{"formula": "amorphous SiO2 with 4.1 OH per nm²", "case": "band of the Si-O stretch of O bonded to Hf and Si (mixed with the symmetric Hf-O stretch of O bonded to Hf and Si; motion of the slab's own bonds; the higher in wavenumber of 2 such; one mode per cell) at the reacting site after the step (O)2HfCl2* + H2O → (O)2HfCl(OH)* + HCl (earlier: HfCl4 binds at O-H and loses Cl as HCl, then the grafted group loses Cl as HCl to another O-H), 1.5 nm² cell", "xc": "r2SCAN+rVV10", "remark": "not checked against measurements; one small patch, and a learned potential made the glass; the product may have lower forms", "infrared intensity (per cell, field normal to the surface) [km/mol]": 320}
{"formula": "amorphous In-Ga-Zn oxide (In:Ga:Zn = 2:1:3)", "case": "In atom (bonded to 6 O; 3.99 Å from the defect) at an O vacancy (charge 0; the missing O was bonded to 1 In and 3 Zn; nearest metals In at 1.4 Å, Zn at 1.9 Å, Zn at 2.0 Å, Zn at 2.2 Å and Zn at 3.2 Å)", "xc": "r²SCAN", "remark": "such values missed their lab check, which had only other elements; a learned potential made the glass", "quadrupole coupling C_Q of ¹¹⁵In [MHz]": 130, "field-gradient asymmetry η": 0.42}
{"formula": "CH3O on Rh(111) in the presence of preadsorbed acac (1.3 ligands/nm²)", "case": "1.57 nm² cell, acac: acetylacetonate", "xc": "r2SCAN+rVV10//rev-vdW-DF2", "remark": "the same calculation in rev-vdW-DF2 missed its lab check on clean surfaces; the slab's lower magnetic state isn't used; the clean surface's cell may differ in width", "change in adsorption energy from the clean surface (positive if weaker) [eV]": -0.02}
{"formula": "amorphous In-Ga oxide (In:Ga = 1:5)", "case": "O atom (bonded to 1 In and 2 Ga; 3.23 Å from the defect) at an O vacancy (charge +2; the missing O was bonded to 1 In and 2 Ga; nearest metals Ga at 2.4 Å, Ga at 2.6 Å, In at 2.6 Å, In at 3.0 Å and Ga at 3.1 Å)", "xc": "r²SCAN", "remark": "such values missed their lab check; a learned potential made the glass; includes a lasting rearrangement of the glass", "quadrupole coupling C_Q of ¹⁷O [MHz]": 3.78, "field-gradient asymmetry η": 0.34}
{"formula": "the gas-phase ligand exchange RhCl3 + SiH(CH3)3 → RhHCl2 + SiCl(CH3)3", "xc": "transition-state theory with Eckart tunneling on PW6B95-D3(BJ)//ωB97X-D3(BJ)", "remark": "not checked against measurements; in ωB97M-V at 300 °C it's limited by collisions, so only an upper bound; a ground state's spin is unsure; needs a change of spin, so may be far slower; overstated, as the saddle lies below the reactants", "log10 of the rate constant in cm³ molecule⁻¹ s⁻¹ (100 °C, singlet path, high-pressure limit)": -9.5, "log10 of the rate constant in cm³ molecule⁻¹ s⁻¹ (200 °C, singlet path, high-pressure limit)": -9.5, "log10 of the rate constant in cm³ molecule⁻¹ s⁻¹ (300 °C, singlet path, high-pressure limit)": -9.4, "log10 of the rate constant in cm³ molecule⁻¹ s⁻¹ (400 °C, singlet path, high-pressure limit)": -9.4}
{"formula": "wurtzite AlN", "sg": "P63mc", "case": "Mo on Al's site, charge -1, spin 2, about C1 symmetry, nucleus: Mo with 4 N at 2.11 to 2.18 Å, part of the defect and with the most spin", "xc": "PBEsol on HSE06 geometries", "net spin on the atom (in its Voronoi cell) [electrons]": 2.641}
{"formula": "cubic BN (F-43m) with Be on 6.25% of the B sites (5.3×10²¹ cm⁻³)", "case": "periodic array of neutral dopants, at the undoped r2SCAN lattice, no spin-orbit coupling", "xc": "TASK on r2SCAN geometries", "remark": "the same calculation in HSE06 missed its lab check", "theoretical change in the band gap on doping (between the host-like band edges) [eV]": 0.026}
{"formula": "amorphous InGaZnO4", "case": "O atom (neighbours Ga at 1.80 Å (which has 3 O), Ga at 1.86 Å (5 O), Zn at 2.00 Å (4 O); 3.19 Å from the defect) at an O vacancy holding one H (charge 0; as H on metal; the missing O was bonded to 2 Ga and 1 Zn; nearest metals Ga at 1.7 Å, Ga at 1.8 Å, Zn at 2.0 Å, Zn at 3.8 Å and In at 3.8 Å)", "xc": "HSE06 on r2SCAN geometries", "remark": "a learned potential made the glass; it may ionize in a larger cell; this form is never the stable one in HSE06", "net s spin on the atom (in its PAW sphere) [electrons]": 0.007, "net p spin on the atom (in its PAW sphere) [electrons]": 0.070}
{"formula": "gas-phase protolysis NbH3Cp2 + HCl → NbH3CpCl + CpH", "xc": "r2SCAN-D4//ωB97X-D3(BJ)", "remark": "the same calculation in ωB97M-V missed its lab check on transition metals' reaction enthalpies", "reaction enthalpy at 298 K [kJ/mol]": 72.4}
{"formula": "a regular As-As bond near the interface of Al2O3 on As-terminated GaAs(001)", "case": "1.5 Å into the GaAs from interface 2, the lower As-terminated (001) face of GaAs against Al2O3, at a site bonded to 1 Al + 1 As + 2 Ga, Fermi level at the VBM of GaAs", "xc": "r²SCAN", "remark": "one site in one model; a charge may be bound only by the small cell; not checked against measurements", "formation energy from the neutral site as built (charge -1) [eV]": 0.97}
{"formula": "near-interface H interstitial in the m-ZrO2(001)/a-SiO2 stack", "case": "on the a-SiO2 side, 6.8 Å from interface 2, bonds: 1 O at charge +1, 1 Si at charge -1", "xc": "HSE06", "remark": "one site in one model", "net spin moment (charge state 0) [μB]": 1, "intrinsic atomic orbital (IAO) charge of the H atom (charge state 0) [e]": 0.01, "largest Hirshfeld spin of one atom, on H (charge state 0) [μB]": 0.81}
{"formula": "amorphous mixed oxide of indium, gallium and zinc in the atomic proportions 1:4:1", "case": "Ga atom (bonded to 4 O; 3.91 Å from the defect) at an O vacancy holding two H (charge +2; as one H on metal and a hydroxyl; the missing O was bonded to 2 Ga and 1 Zn; nearest metals Ga at 1.9 Å, Ga at 2.2 Å, Zn at 2.6 Å, Ga at 3.0 Å and Ga at 3.6 Å)", "xc": "HSE06 on r2SCAN geometries", "remark": "such values missed their lab check; a learned potential made the glass", "quadrupole coupling C_Q of ⁷¹Ga [MHz]": 17.2}
{"formula": "amorphous HfO2 bearing 6.7 fluorine atoms per square nanometer", "case": "intact adsorbed BF3, θ = 0.84 nm⁻²", "xc": "r2SCAN on r2SCAN+rVV10 geometries", "remark": "one small patch, and a learned potential made the glass; the surface is metastable, as it has a lower form", "shift of the vacuum level by the adsorbate (relative to the adsorbate-free surface) [eV]": 0.42}
{"formula": "3C-SiC", "sg": "F-43m", "case": "C on Si's site next to interstitial H, 3C polytype, charge +1, C3v symmetry", "xc": "HSE06 at r2SCAN's lattice", "bond length H-C (the shortest at the defect, 90-site cell, one k-point) [Å]": 1.083, "mean distance from C to 3 C neighbours (for the defect's C, 90-site cell, one k-point) [Å]": 1.532}
{"formula": "an extra O atom in amorphous ZrB2", "case": "mean over cells, without zero-point energy", "xc": "r²SCAN", "remark": "not checked against measurements; a cell of the glass isn't fully settled; the settled glass's own saddles weren't calculated, which makes the barrier unsure; for H in metallic glasses such barriers are mostly above the measured ones; a learned potential made the glass", "activation energy of permeation (per atom, from triplet O2 gas) [eV]": -1.32}
{"formula": "wurtzite BeO", "sg": "P6_3mc, #186", "case": "point defect As_O, charge state q = 0, spin S = 1/2", "xc": "PBEsol", "remark": "its small supercell probably lowers the symmetry; from a small supercell, whose images affect the defect strongly; rough, as an atom is too loosely held to be harmonic", "stretching force constant between As and Be (the nearest Be) [eV/Å²]": 13.9, "stretching force constant between As and Be (the 2nd nearest Be) [eV/Å²]": 12.5, "stretching force constant between As and Be (the 3rd nearest Be) [eV/Å²]": 8.4, "stretching force constant between As and Be (the 4th nearest Be) [eV/Å²]": 9.4}
{"formula": "Si", "case": "Se_Si–Sb_Si, charge 0, spin 1/2, about C3v symmetry, nucleus: Si with 4 Si at 2.36 Å, 5.8 Å from the atom with the most spin, mean of 6 alike", "xc": "r2SCAN on HSE06 geometries", "remark": "probably depends on the cell's size", "net spin on the atom (in its Voronoi cell) [electrons]": 0.008}
{"formula": "molecular O2 interstitial defect in amorphous GaZnO (Ga/Zn = 5/1)", "case": "void-adjacent site where it sits as triplet O2 in charge state 0, neither O bonded to a metal", "xc": "HSE06", "remark": "a learned potential made the glass; not checked against measurements, and a related check on crystals missed; one site in one model", "transition level below conduction band (0/-2) [eV]": 0.90, "transition level below conduction band (0/-1) [eV]": 0.90, "transition level below conduction band (-1/-2) [eV]": 0.90}
{"formula": "ordered GeSe0.75S0.25", "sg": "P-1, #2", "case": "point defect Ru_i, alloy with an ordered atomic arrangement", "xc": "HSE06", "remark": "a lower state may be missing; less sure for a partly filled d or f shell; a charge may not be stable; this method missed its lab check", "transition level above valence band (+2/+1) [eV]": 0.60, "transition level below conduction band (+2/+1) [eV]": 0.86, "transition level above valence band (+1/0) [eV]": 0.65, "transition level below conduction band (+1/0) [eV]": 0.81, "transition level above valence band (0/-1) [eV]": 0.83, "transition level below conduction band (0/-1) [eV]": 0.63}
{"formula": "the reaction Si3H8* → SiH3SiHSiH3* + H* on Si-terminated C54-TiSi2(111) precovered with 3.7 N(CH3)2 per nm²", "case": "1.36 nm² cell", "xc": "harmonic transition-state theory on rev-vdW-DF2", "remark": "this method missed its lab check on clean surfaces' barriers; an adsorbed state may be short-lived; it may split as it lands; the layer rearranges into a higher form than its reference, and a lower one may exist", "log10 of the forward rate constant in s⁻¹ (200 °C)": 5.1, "log10 of the forward rate constant in s⁻¹ (300 °C)": 6.1, "log10 of the forward rate constant in s⁻¹ (400 °C)": 6.8}
{"formula": "SiO2-covered Si(111)", "case": "O atom (bonded to 2 Si at 1.63 to 1.64 Å with an angle of 150°; 0.0 Å from the defect's centre; 4.2 Å into the amorphous SiO2 from the interface) at an O dangling bond (backed by one Si) (charge +1; 4.2 Å into the amorphous SiO2 from the interface) in a stack", "xc": "PBEsol ΔSCF on HSE06 geometries", "remark": "atoms' shifts narrowly missed their lab check; one small model of the interface; atoms move off their sites; the defect has rebonded away from its first site; a final state kept from drawing electrons into an empty level", "final-state (screening) part of the O 1s shift (relative to the mean line inside the amorphous SiO2 without the defect) [eV]": -0.32}
{"formula": "pyridine adsorbed on fluorinated bixbyite In2O3(111), with 10.1 F per nm²", "case": "coverage 0.56 per nm², intact", "xc": "RPBE-D3//r2SCAN+rVV10", "remark": "not checked against measurements; one of several forms of this termination", "adsorption energy (negative if bound) [eV]": -1.37}
{"formula": "amorphous In-Ga-O with In:Ga = 3:1", "case": "O atom (bonded to 4 In; 3.09 Å from the defect) at an O vacancy (charge 0; the missing O was bonded to 3 In and 1 Ga; nearest metals In at 1.8 Å, In at 2.0 Å, Ga at 2.1 Å, In at 2.7 Å and Ga at 3.7 Å)", "xc": "r²SCAN", "remark": "not checked against measurements; a learned potential made the glass; it may ionize in a larger cell; with the core hole its sign may differ", "initial-state O 1s binding-energy shift (relative to its element's mean in the defect-free film) [eV]": 0.39, "initial-state O 1s binding-energy shift (relative to the same atom without the defect) [eV]": -0.11}
{"formula": "As substituting for Si at the metastable form of the coincidence interface of Si-terminated NiSi2(111) with O-terminated α-quartz SiO2(0001)", "case": "substituting for Si 2.2 Å from the interface plane, one solute atom per 0.88 nm², matched at 7:4 surface cells, rotated by 19.1°, SiO2 strained by 2.4% and 2.4%", "xc": "r²SCAN", "remark": "not checked against measurements; an idealized interface, with no sites tried inside the SiO2; the partner has distorted; the clean interface may be only metastable", "segregation energy from a substitutional site in bulk NiSi2 (negative if bound) [eV]": -0.87}